Simulation summary

| Compound | Space group | Case | Theory | Result |
|---|---|---|---|---|
| TiPdSi2 | Pmc21 | (010) surface, 9.5 Å film | DFT (PBEsol) | average nearest-neighbor distance 2.414 angstrom; height difference between the highest and lowest nuclei in the film 8.808 angstrom; closest atom–atom distance 2.345 angstrom |
| LaMnSi2 | Cmcm | (001) surface, 6.0 Å film | DFT (PBE) | average nearest-neighbor distance 2.558 angstrom; height difference between the highest and lowest nuclei in the film 4.244 angstrom; closest atom–atom distance 2.345 angstrom |
| AsNb<sub>2</sub>P(0 1 0) | Imm2 | 6.9 Å film | DFT (PBE) | average nearest-neighbor distance 2.515 angstrom; height difference between the highest and lowest nuclei in the film 5.605 angstrom; closest atom–atom distance 2.470 angstrom |
| GdNiSi | P4/nmm | (100) surface, 6.0 Å film | DFT (PBEsol) | average nearest-neighbor distance 2.460 angstrom; height difference between the highest and lowest nuclei in the film 4.187 angstrom; closest atom–atom distance 2.283 angstrom |
| 2H-S<sub>2</sub>Sn | - | atomically thin sheet, 1 layer | PBE+D3(BJ) | average nearest-neighbor distance 2.584 angstrom; height difference Δz between the highest and lowest atoms 2.968 angstrom; unit cell dimension a 3.664 angstrom |
| PtNiGe | Pmmn | (010) surface, 11.0 Å film | DFT (PBEsol) | average nearest-neighbor distance 2.374 angstrom; height difference between the highest and lowest nuclei in the film 9.498 angstrom; closest atom–atom distance 2.326 angstrom |
| ZnSb2 | Pa-3 | (001) surface, 6.6 Å film | DFT (LDA) | average nearest-neighbor distance 2.688 angstrom; height difference between the highest and lowest nuclei in the film 5.272 angstrom; closest atom–atom distance 2.669 angstrom |
| Cd2ZnS2Se | Imm2 | (010) surface, 12.1 Å film | DFT (PBEsol) | average nearest-neighbor distance 2.392 angstrom; height difference between the highest and lowest nuclei in the film 10.26 angstrom; closest atom–atom distance 2.291 angstrom |
| C<sub>2</sub>TaY(11-20) | R-3m | 6.5 Å film | DFT (LDA) | average nearest-neighbor distance 2.127 angstrom; height difference between the highest and lowest nuclei in the film 5.108 angstrom; closest atom–atom distance 2.023 angstrom |
| orthorhombic PtSi(1 0 0) | - | 5.6 Å film | DFT (PBEsol) | average nearest-neighbor distance 2.368 angstrom; height difference between the highest and lowest nuclei in the film 4.523 angstrom; closest atom–atom distance 2.354 angstrom |
| Zr4PtZn | C2/m | (100) surface, 5.4 Å film | DFT (PBEsol) | average nearest-neighbor distance 2.753 angstrom; height difference between the highest and lowest nuclei in the film 3.165 angstrom; closest atom–atom distance 2.727 angstrom |
| TiSnS4 | Imma | (110) surface, 5.0 Å film | DFT (PBEsol) | average nearest-neighbor distance 2.343 angstrom; height difference between the highest and lowest nuclei in the film 3.143 angstrom; closest atom–atom distance 2.266 angstrom |